Simulation summary

## H2Se adsorbed on bare NiAl(110), coverage 1.08 per nm², intact
rev-vdW-DF2 results
remark: at best metastable, as a reacted form is lower in r2SCAN+rVV10
closest bonding distance of adsorbate Se to surface Ni: 2.44 Å